Calculated properties

Nb₆RhGa [Pm3̄, no. 200]
functional: DFT-HSE06
lowest zone-center optical phonon frequency (negative if imaginary): 107.6 1/cm

InGa₂Al₃Sb₆ [P3m1, no. 156], biaxial ε∥ = +1%, (112̄0) plane
functional: DFT-PBEsol
lowest zone-center optical phonon frequency (negative if imaginary): 27.07 1/cm

CdPbF₆ [R3̄, no. 148]
functional: DFT-r2SCAN
lowest zone-center optical phonon frequency (negative if imaginary): 91.69 1/cm

Ba₂CN₂Br₂ [C2/m, no. 12], biaxial ε∥ = -1%, (001) plane
functional: r2SCAN+D4
lowest zone-center optical phonon frequency (negative if imaginary): 61.19 1/cm
mean electronic dielectric constant ε∞: 3.210
long-wavelength index of refraction (isotropic average): 1.792

CaSF [C2/m]
functional: DFT-HSE06
lowest zone-center optical phonon frequency (negative if imaginary): 89.88 1/cm

In5N2As3 [I-4m2]
functional: DFT-PBEsol
lowest zone-center optical phonon frequency (negative if imaginary): 36.98 1/cm

SiSSe [C2/m, no. 12], biaxial ε∥ = -3%, (001) plane
functional: HSE06+D3
lowest zone-center optical phonon frequency (negative if imaginary): 51.38 1/cm

Fr₂CuAgTiS₄ [C222, no. 21], uniaxial [010] strain of +1%
functional: DFT-PBEsol
lowest zone-center optical phonon frequency (negative if imaginary): 21.87 1/cm
mean electronic dielectric constant ε∞: 5.598
long-wavelength index of refraction (isotropic average): 2.366

MgZn₃STe₃ [R3m, no. 160], in the CdZn₃STe₃ lattice
functional: DFT-PBEsol
lowest zone-center optical phonon frequency (negative if imaginary): 56.12 1/cm

Rb₂OsO₂F₄ [C2/m, no. 12], +2.25% shear, axes [010] and [100]
functional: DFT-r2SCAN
lowest zone-center optical phonon frequency (negative if imaginary): 69.35 1/cm
mean electronic dielectric constant ε∞: 2.546
long-wavelength index of refraction (isotropic average): 1.596

Rb₃TeF [Pm3̄m, no. 221], biaxial ε∥ = +2%, (001) plane
functional: DFT (LDA)
lowest zone-center optical phonon frequency (negative if imaginary): 46.11 1/cm

CsNa2I3 [P-3m1]
functional: PET-OMAD-S (machine-learned potential)
lowest zone-center optical phonon frequency (negative if imaginary): 35.82 1/cm

SnSi₃ [P2/m, no. 10]
functional: DFT-PBEsol
lowest zone-center optical phonon frequency (negative if imaginary): 43.57 1/cm
lattice thermal conductivity at 300 K, averaged over x, y and z: 29.36 W/m-K
average κL at 300 K (isotopically pure): 31.76 W/m-K

Mg₃Zn₂O₅ [C2/m, no. 12], biaxial ε∥ = -1.5%, (010) plane
functional: DFT-PBEsol
lowest zone-center optical phonon frequency (negative if imaginary): 139.2 1/cm

Ta2W2Ru [I4/mmm]
functional: MACE-MPA-0 (machine-learned potential)
lowest zone-center optical phonon frequency (negative if imaginary): 87.97 1/cm

Mg₅C [R3̄m, no. 166]
functional: r2SCAN+D3(BJ)
lowest zone-center optical phonon frequency (negative if imaginary): 77.19 1/cm

BeCuAgGeSe4 [I-4]
functional: DFT-r2SCAN
lowest zone-center optical phonon frequency (negative if imaginary): 52.80 1/cm

ZnS [P3m1], +1% biaxial strain in the (10-10) plane
functional: PET-MAD-S 1.6 (machine-learned potential)
lowest zone-center optical phonon frequency (negative if imaginary): 27.06 1/cm

MnCuZn₆ [P4/mmm, no. 123]
functional: HISS
lowest zone-center optical phonon frequency (negative if imaginary): 72.15 1/cm

MgY₃C [Pm3̄m, no. 221], uniaxial [110] strain of +2%
functional: SevenNet-0 (machine-learned potential)
lowest zone-center optical phonon frequency (negative if imaginary): 95.21 1/cm

SiGe [Amm2, no. 38], in the SiSn lattice
functional: DFT-HSE06
lowest zone-center optical phonon frequency (negative if imaginary): 87.30 1/cm

RbBeCl₃ [Cmc2₁, no. 36], uniaxial [001] strain of +2.4%
functional: DFT-r2SCAN
lowest zone-center optical phonon frequency (negative if imaginary): 43.62 1/cm
mean electronic dielectric constant ε∞: 2.429
long-wavelength index of refraction (isotropic average): 1.559

CsRbLiInH₆ [P3m1, no. 156], biaxial ε∥ = +0.8%, (0001) plane
functional: DFT-r2SCAN
lowest zone-center optical phonon frequency (negative if imaginary): 43.34 1/cm
mean electronic dielectric constant ε∞: 3.261
long-wavelength index of refraction (isotropic average): 1.806
birefringence (ne − no): 0.058

TiPt₆Pd [P4/mmm, no. 123], biaxial ε∥ = +2%, (001) plane
functional: DFT-PBEsol
lowest zone-center optical phonon frequency (negative if imaginary): 89.47 1/cm

Sc₈Zr₂ZnHg [I4/mmm, no. 139]
functional: DFT-PBEsol
lowest zone-center optical phonon frequency (negative if imaginary): 60.42 1/cm

Ga4TeSeS2 [Cm], +2% biaxial strain in the (100) plane
functional: HSE06+D3(BJ)
lowest zone-center optical phonon frequency (negative if imaginary): 60.43 1/cm

TiTaRu₄Al₂ [P4/mmm, no. 123]
functional: DFT-PBEsol
lowest zone-center optical phonon frequency (negative if imaginary): 135.3 1/cm
phonon resistivity ρph perpendicular to c at T = 300 K: 19.23 μΩ·cm
phonon-limited electrical resistivity ρc at 300 K: 19.54 μΩ·cm
electron-phonon coupling parameter: 0.269
electron mean free path (EMFP) at 300 K: 7.581 nm

MgTiCu₄ [Cmmm, no. 65]
functional: PET-OMAD-S (machine-learned potential)
lowest zone-center optical phonon frequency (negative if imaginary): -38.94 1/cm

Li₂GeSSe₂ [Imm2, no. 44]
functional: DFT-PBEsol
lowest zone-center optical phonon frequency (negative if imaginary): 29.78 1/cm

Sr₂CoZnO₂Se₂ [P3m1, no. 156], uniaxial [112̄0] strain of -1.5%, laterally clamped
functional: DFT-HSE06
remark: not the ground state
lowest zone-center optical phonon frequency (negative if imaginary): 55.19 1/cm

LiPtGa [P63/mmc], on the lattice of ZrPtGa
functional: PET-OMat-S (machine-learned potential)
lowest zone-center optical phonon frequency (negative if imaginary): -67.00 1/cm

Y₂In₂Se₅S [Cm, no. 8], uniaxial [001] strain of -1.5%
functional: rVV10
lowest zone-center optical phonon frequency (negative if imaginary): 28.09 1/cm